| crystal | space group | system | theory | remark | smallest-magnitude principal value of the ⁹¹Zr hyperfine tensor [MHz] | intermediate-magnitude principal value of the ⁹¹Zr hyperfine tensor [MHz] | largest-magnitude principal value of the ⁹¹Zr hyperfine tensor [MHz] |
|---|---|---|---|---|---|---|---|
| ordered Hf0.5Zr0.5O2 | Pc | aluminum-scandium pair (Al_Hf–Sc_Hf), polar orthorhombic phase, Hf and Zr in alternate (001) planes, charge -1, spin 1/2, about C1 symmetry, nucleus: Zr with 7 O at 2.02 to 2.33 Å, 2.33 Å from the atom with the most spin | HSE06 | this charge is never the stable one; the isotropic part is numerically unsure by about 3 MHz; the isotropic part lacks core polarization | 4.19 | 5.34 | 5.78 |
| monoclinic zirconium oxide | - | nitrogen-nitrogen pair (N_O–N_O), charge +3, spin 1/2, on the O site with 3 Zr at a mean 2.09 Å and the O site with 3 Zr at a mean 2.09 Å, about C1 symmetry, nucleus: Zr with 6 O at 2.04 to 2.26 Å and 1 N at 2.49 Å, 2.49 Å from the atom with the most spin | HSE06 | the isotropic part is numerically unsure by about 3 MHz; the isotropic part lacks core polarization | -9.91 | -10.2 | -19.5 |